First-principles data

According to PBEsol, the (100) facet of scandium ruthenium carbide Sc$_3$RuC$_4$ in Immm (6.6 Å film) has an average nearest-neighbor distance of 1.834 Å, a slab thickness d between the centres of the outermost atoms of 5.093 Å and a minimum distance between any two atoms of 1.349 Å.
At the optB88-vdW level, ordered MoS$_{1.5}$Se$_{0.5}$ in P2$_1$/m (remark: doubtful) shows an average electron effective mass of 0.64 m_0.
According to PBE+D3(BJ), Mo$_3$WTe$_7$S in Pm has a mean Te–neighbor distance (3 nearest neighbors) of 2.737 Å and a mean S–neighbor distance (3 nearest neighbors) of 2.521 Å.
Experiment gives Si (Fd-3m) a longitudinal speed of sound of 8.43 km/s (approximate, anisotropic), a transverse speed of sound of 5845 m/s (diamond, 298 K) and a Debye temperature of 650 K (diamond). According to LDA, diamond cubic Si has an aggregate compressional wave velocity V$_P$ of 8.781 km/s, a transverse sound velocity v$_t$ of the polycrystalline aggregate of 5.234 km/s and an elastic-constant Debye temperature T$_D$ of 640.2 K.
At the SevenNet-0 (machine-learned potential) level, the ruthenium iridium oxide RuIrO$_4$ in Cmmm shows a modulus of rigidity (Hill average) of 58.63 GPa, a Young's modulus E in the Hill approximation of 163.0 GPa, a Poisson's ratio (Voigt–Reuss–Hill average) of 0.390, an aggregate compressional wave velocity V$_P$ of 5.986 km/s, a transverse sound velocity v$_t$ of the polycrystalline aggregate of 2.542 km/s and an elastic-constant Debye temperature T$_D$ of 385.9 K.
According to WC, the (100) surface of TaMoN in P4/nmm (7.7 Å film) (remark: doubtful: it includes the strain energy of another functional's geometry) has a surface energy of 3.47 J m⁻².
In experiments on undoped BaTiO3 (tetragonal, P4mm), the band gap is 3.2 eV (approximate). At the PBE level, a neutral barium-site vacancy in barium titanium oxide BaTiO$_3$ in Pm (30-atom cell) (remark: doubtful: the moment doesn't fit the electron count, so bands are partly filled on this k-mesh) shows a calculated largest gap near E$_F$ of 1.953 eV and a calculated occupied-unoccupied gap of 0.000 eV.
According to PBE0@PBE, the indium gallium aluminum nitride In$_2$GaAlN$_4$ in I$\bar{4}$ has a calculated largest gap near E$_F$ of 2.669 eV and a calculated occupied-unoccupied gap of 2.669 eV.